Computed values

- CaWMnP2 (No. 119): HSE06 theoretical bandgap 0.00 eV
- Be2Si2P3As (No. 6), P1 site ordering, fraction of unlike pairs = 50%: MN15 theoretical bandgap 2.15 eV
- YAl5B2N8 (No. 156): LDA theoretical bandgap 1.83 eV
- InAs7O12 (No. 1): DD-r2SCANH theoretical bandgap 4.10 eV
- ScGe2BiTe5 (P3m1), -2% biaxial strain in the (0001) plane: evGW0@r2SCAN theoretical bandgap 0.90 eV
- ScGaSi2 (P-3m1): r2SCAN+SOC theoretical bandgap 0.00 eV
- Co2Ru4Ni6Cu3 (C2/m), -2.25% uniaxial strain along [010]: HSE12 theoretical bandgap 0.00 eV
- BaPdS3 (No. 194): HSE06 theoretical bandgap 0.90 eV
- CaSiOSe2 (P212121): HSE06 theoretical bandgap 4.45 eV
- CaNiSn (No. 129): PBEsol+SOC theoretical bandgap 0.00 eV
- Ta (Pm-3n): TPSS theoretical bandgap 0.00 eV; vs expt.: Ta (phase not stated): band gap 0 eV (a metal, no gap)
- Sr3Pb3N2Bi2 (No. 164): B3LYP (remark: doubtful) theoretical bandgap 0.65 eV
- Pb3GeTeSSe2 (No. 12): r2SCAN theoretical bandgap 0.60 eV
- Fe3Co6Ni2Pd4 (No. 1): HSEsol theoretical bandgap 0.00 eV
- Ta5Rh4Co (No. 123): rMS-RPBEl theoretical bandgap 0.00 eV
- Ta2NbW5 (Cmmm): r2SCAN theoretical bandgap 0.00 eV